(101) face of α-cristobalite (SiO₂) bearing 4.9 single silanols (≡Si–OH) per square nanometre, reaction O-Ta(NMe2)4* + H2S → O-Ta(NMe2)3(SH)* + HNMe2 (co-reactant's ligand exchange; following O-H* + Ta(NMe2)5 → O-Ta(NMe2)4* + HNMe2; the grafted Ta is bonded to one O of the surface), 1.63 nm² surface cell
functional: HSE06-D3(BJ)//r2SCAN+rVV10 with a ωB97M-V cluster correction
remark: r2SCAN+rVV10 missed its lab check on barriers; a lower path may exist
activation energy from the adsorbed state: 0.26 eV
relative energy of the TS (separated reactants = 0): -0.19 eV
reverse barrier from the adsorbed products: 1.16 eV
overall kinetic barrier (largest E_later − E_earlier over all pairs of states, counting desorption): 0.82 eV

SiH₃SiH₂* on Br-precovered Mo(321), 6.3 Br nm⁻², 1.11 nm² surface supercell
functional: rev-vdW-DF2
remark: this method missed its lab check on clean surfaces; the layer rearranges into a higher form than its reference, and a lower one may exist; an adsorbate has partly split; an adsorbed state may be short-lived
shift in adsorption energy vs. the clean surface (positive if weaker): 1.72 eV

beta-Ga₂O₃, Zn–Zn complex (ZnGa–ZnGa), minimum-energy configuration at every charge state
functional: HSE06
remark: its two charges lie on unlike sites or axes; not checked against measurements
trap level Et − Ev (0/-): 1.34 eV
pressure coefficient of the energy separation from the VBM up to the (0/-1) level: -13 meV/GPa
d[EC − ε(0/-1)]/dP: 59 meV/GPa

reaction Al(CH3CH(CH2)CH3)2Cl* → Al(CH3CH(CH2)CH3)Cl* + CH3CH(CH2)CH3* on Al/Cu-terminated θ-CuAl2(101)
functional: optB88-vdW//rev-vdW-DF2
remark: this method puts whole depositions too far uphill
energy change of the surface reaction, each species adsorbed on its own: 0.02 eV